Computed values

| Crystal | Space group | Case | Theory | Result |
|---|---|---|---|---|
| Ca₂Ni₉B | #191 | double counting: fixed, kelvin: 600 | PBEsol+DMFT at 600 K with a fixed double counting, paramagnetic | DMFT-calculated electronic gap of the paramagnet 0.0 eV; effective mass enhancement from dynamical mean-field theory 1.87; DMFT Sommerfeld coefficient C_el/T per formula unit 70.8 mJ/(mol K²); largest long-time local moment (z component, paramagnetic DMFT) 0.33 Bohr magnetons; largest DMFT instantaneous local moment m_inst along the spin quantisation axis 1.01 Bohr magnetons |
| Fe₆CuAlC | #216 | double counting: fixed, kelvin: 600 | r2SCAN+DMFT at 600 K with a fixed double counting, paramagnetic | DMFT-calculated electronic gap of the paramagnet 0.0 eV |
| MnFeSi | P-62m | double counting: fixed, kelvin: 600 | r2SCAN+DMFT at 600 K with a fixed double counting, paramagnetic | DMFT-calculated electronic gap of the paramagnet 0.0 eV; largest long-time local moment (z component, paramagnetic DMFT) 2.52 Bohr magnetons; largest DMFT instantaneous local moment m_inst along the spin quantisation axis 2.93 Bohr magnetons |
| MnFeB₂ | #26 | double counting: fixed, kelvin: 600 | r2SCAN+DMFT at 600 K with a fixed double counting, paramagnetic | DMFT-calculated electronic gap of the paramagnet 0.0 eV; largest DMFT instantaneous local moment m_inst along the spin quantisation axis 2.20 Bohr magnetons |
| ScFeP | #62 | double counting: fixed, kelvin: 600 | r2SCAN+DMFT at 600 K with a fixed double counting, paramagnetic | DMFT-calculated electronic gap of the paramagnet 0.0 eV |
| Rh₂FeGa | #139 | double counting: fixed, kelvin: 600 | r2SCAN+DMFT at 600 K with a fixed double counting, paramagnetic | DMFT-calculated electronic gap of the paramagnet 0.0 eV; largest long-time local moment (z component, paramagnetic DMFT) 2.90 Bohr magnetons; largest DMFT instantaneous local moment m_inst along the spin quantisation axis 3.08 Bohr magnetons |
| Ta₃Co₁₆ | #176 | double counting: fixed, kelvin: 600 | r2SCAN+DMFT at 600 K with a fixed double counting, paramagnetic | DMFT-calculated electronic gap of the paramagnet 0.0 eV |